Simulation summary

Within r²SCAN+rVV10, Cd8Sb2Te5 (C2/c) is found to have a magnetic moment of 0.0 Bohr magnetons per atom. Within HSE06+D3, zinc aluminum telluride (Pnma) is found to have a theoretical electronic band gap of 2.1 eV. Within r2SCAN, Zr16ZnAl3C13S7 (P3m1) (no spin) is found to have an average volume per atom of 15 Å³ per atom. Within r2SCAN, a Ti3BO(120) slab (Pmn21) is found to have a specific surface energy of 2.6 J/m2. Within r²SCAN+rVV10, GaVCl3 (R3c) is found to have a volumetric mass density of 3.34 g/cc, an energy above the convex hull of competing phases of 125 meV/atom and an E_coh of 3.68 eV per atom. Within r2SCAN, HfZrO4 (Pc) is found to have an average volume per atom of 11 Å³ per atom. Within a learned potential (on structures that it relaxed and DFT didn't), monoclinic GaAlO3 (C2/m) (ion: O, by: vacancy, directions: 1) is found to have a ML-potential V_O hopping barrier E_mig for the easiest percolating pathway of 1.48 eV. Within the study of a defect (r²SCAN, against HSE06's band edges, with one trapped carrier's self-interaction removed), As on Se's site in Be4Se3S (P-43m) is found to have a defect formation energy E_f (E_F at midgap, most favorable chemical potentials) of 0.69 eV. Within HSE06, GdMg7Hg24SbTe31 (R3m) is found to have a theoretical electronic band gap of 0.8 eV. Within r2SCAN, a BiCdSbO6(0001) slab (P312) is found to have a valence band maximum below the vacuum level of 7.6 eV. Within HSE06, Rb2Ge2S5 (C2/c) is found to have a theoretical electronic band gap of 3.6 eV. Ag7Te4 (P4332) (element: Ag, temperature: 600, vacancies: 0) was studied in PET-MAD corrected by r²SCAN+rVV10, by classical dynamics, where its log Ag tracer diffusivity (or upper bound) in the defect-free crystal at 600 K equals -4.71 log₁₀ of cm²/s and its Arrhenius barrier E_act for Ag diffusion in the ideal crystal, by MD with a DFT-corrected force field equals 0.14 eV. CsSb4O6I (P6/mmm) was studied in r2SCAN, where its volumetric mass density equals 4.81 g/cc, its energy above the convex hull of competing phases equals 21 meV/atom and its E_coh equals 3.85 eV per atom. Within r2SCAN, a MoAlSi(010) slab (Fdd2) is found to have an E_ads of CO (r2SCAN) of -2.13 eV. a KLi2VTe4(301) slab (I-42m) was studied in r²SCAN+rVV10 (remark: perhaps lowered by a distortion), where its specific surface energy equals 0.3 J/m2. Within r²SCAN, with faces that a learned potential relaxed and DFT didn't, V4Si9 (C222) is found to have an E_f (5 nm NP, from slabs relaxed by MLIP, not DFT) of -0.142 eV per atom. Within HSE06, Lu4Sc4GaAl7O24 (I41/a) is found to have a high-frequency relative permittivity of 3.53, a frequency of the softest optical mode at the Brillouin-zone center of 41 1/cm and a max. Gamma-point phonon frequency (incl. LO/TO splitting) of 868 1/cm. Within r2SCAN, an Ag8PbMg16CdGa6S32(10-1) slab (P1) (remark: may be polar) is found to have a specific surface energy of 0.6 J/m2. Within r2SCAN, Ho14Si3As13 (P-3m1) is found to have an average volume per atom of 23 Å³ per atom. MgRu4Ga12 (Amm2) was studied in r2SCAN, where its volumetric mass density equals 7.36 g/cc, its E_coh equals 3.91 eV per atom and its total density of states (TDOS) at E_F equals 0.055 per eV per atom. Within r²SCANh, Rb2LiCuGa2Al2S8 (C2/c) is found to have an average volume per atom of 23 Å³ per atom. a Pt2NiAl(111) slab (P4/mmm) was studied in RPBE, where its RPBE-calculated hydrogen adsorption energy ΔE_H* equals -0.47 eV, its OH adsorption energy (RPBE) equals -0.19 eV and its energy of adsorption of H minus that of OH using the Hammer–Hansen–Nørskov revised PBE (RPBE) functional equals -0.29 eV. Within HSE06, InSiAsO6 (P-31c) is found to have a theoretical electronic band gap of 4.7 eV. Within r²SCAN+rVV10, the (010) surface of Cs2PdSb2 (Cmcm) is found to have a depth of the valence band maximum below the vacuum level in semilocal DFT of 2.50 eV and an electron affinity (semilocal DFT) of 1.56 eV.